Formula; Symmetry; System; Method; K0 [GPa]
SnBr2; P-3m1; -; BEEF-vdW; 12
RbAgHgSe2; No. 119; -; DFT (PBEsol); 28
Hf3Fe4Sn; No. 166; -; MACE-MPA-0 (machine-learned potential); 143
TaMo6Cr; C2/m; C2/m order; MACE-MPA-0 (machine-learned potential); 294
Sc3Cd2In; No. 123; -; DFT (PBEsol); 76
Mg3ZnHg2S4Se2; P1; -; PET-OMAD-S (machine-learned potential); 56
Ti3Co2Si3; No. 63; -; PET-OMat-S (machine-learned potential); 166
HgZn6S7; No. 160; -; PET-MAD-S 1.6 (machine-learned potential); 71
ordered As2S0.5Se2.5; No. 12; -; PET-OMat-S (machine-learned potential); 26
Cr3Co7; No. 12; -; MACE-MPA-0 (machine-learned potential); 201
RhCoNi2Ag2; Cm; -; MACE-MPA-0 (machine-learned potential); 141
Ni3Ag6In2; C2/m; -; r2SCAN meta-GGA; 121
SrZn4Ge3; No. 123; -; r2SCAN meta-GGA; 68
LaCrC2; No. 38; -; PET-OMat-S (machine-learned potential); 105
Rb4ZrTiAs4; I222; on the lattice of Rb4ZrTiSb4; DFT (PBEsol); 5
TiSiO4; Cmmm; -; DFT-LDA; 276